Computed values

Within DFT (PBEsol), TaGeSb (P4/nmm, #129) is found to have a formation energy from the elements of -0.26 eV atom⁻¹.

CuNi₂Hf (I4/mmm, #139) was studied in hybrid DFT (HSE06), where its formation energy from the elements equals -0.34 eV atom⁻¹.